Computed values

SiHF3(ads) on NiSi2(111) with Si termination by detailed balance with unit sticking on optB88-vdW//rev-vdW-DF2 (remark: the same calculation in rev-vdW-DF2 missed its lab check on binding energies) => log10 of the desorption rate constant in s⁻¹ at 200 °C 12.8, log10 of the desorption rate constant in s⁻¹ at 300 °C 13.1, log10 of the desorption rate constant in s⁻¹ at 400 °C 13.3
the reaction Ni(dmap)2(g) + SiH2Cl2(g) → NiSi(s) + 2 CH3N(CH3)CH2C(CH3)O(g) + H2(g) + 2 HCl(g), dmap: 1-dimethylamino-2-propoxide by RPBE//rev-vdW-DF2 (remark: this method missed its lab check, putting depositions too far uphill) => ΔE_el for the reaction 0.66 eV, Δ_rG at 200 °C, p_i = 1 bar for every gas -2.16 eV, Δ_rG at 300 °C, p_i = 1 bar for every gas -2.67 eV, Δ_rG at 400 °C, p_i = 1 bar for every gas -3.18 eV
β-Si3N4(0001) with 6.0 NH2 and 6.0 NH per nm², etch step (*N)2SiF2 + H2S(g) → (*N)SiF2(SH) + *NH (H2S breaking the Si-N back bond; once the site has reacted with 1 HF; the site also has a dative bond to *NH2), 1.50 nm² cell by HSE06-D3(BJ)//r²SCAN+rVV10 (remark: not checked against measurements) => initial-state adsorption energy E_ad (negative for binding) -0.42 eV, energy of reaction (infinitely separated reactants to product) 0.09 eV
otherwise clean Si(001)-2×1, reaction PH2* → PH* + H* (decomposition of an adsorbed fragment; the group's H moves to a surface Si atom that is two bonds from its site, and its P atom bonds to a surface Si atom that is two bonds from its site) at the two atoms of one dimer (Si-PH2 and Ge-H), 2.36 nm² cell by transition-state theory on RPBE//r²SCAN+rVV10 (remark: r2SCAN+rVV10 missed its lab check on barriers; a bare dimer is flat rather than buckled in some state; a spin crossing wasn't calculated; its electronic state is in doubt) => log10 of the rate coefficient for crossing the barrier, in s⁻¹, at 400 °C 3.8, log10 of the rate coefficient for crossing the barrier, in s⁻¹, at 600 °C 5.9, log10 of the rate coefficient for crossing the barrier, in s⁻¹, at 800 °C 7.2, log10 of the rate coefficient for crossing the barrier, in s⁻¹, at 1000 °C 8.1
isolated neutral Mo–Bi diatomic system, classical trajectories on the repulsive branch of the lowest potential curve found, at the stated c.m. energy by scalar-relativistic CCSD(T) (remark: not checked against measurements) => momentum-transfer cross section at 100 eV 5.92 Å², momentum-transfer cross section at 300 eV 3.75 Å², momentum-transfer cross section at 1000 eV 2.12 Å², momentum-transfer cross section at 3000 eV 1.18 Å²
reaction CH3C(CH2)CH2* → tmm* + H* on N-terminated ε-TaN(10-11), tmm: trimethylenemethane by harmonic transition-state theory on r²SCAN+rVV10//rev-vdW-DF2 (remark: the same calculation in rev-vdW-DF2 missed its lab check on barriers) => log₁₀ of the forward rate constant k_f (s⁻¹) at 200 °C 6.9, log₁₀ of the forward rate constant k_f (s⁻¹) at 300 °C 8.0, log₁₀ of the forward rate constant k_f (s⁻¹) at 400 °C 8.8, log₁₀(k_−1/s⁻¹), reverse step, per site with θ = 1 for each reacting adsorbate, T = 300 °C -0.5
the gas-phase reaction [Ge(OH)2]2 → 2 Ge(OH)2 by CCSD(T)//PBE0-D3(BJ) (remark: not checked against measurements) => dissociation enthalpy at 298 K 88.5 kJ mol⁻¹
K (Im-3m) by PBEsol => unit-cell parameter a 5.215 Å; vs lab value: a = 5.225 Å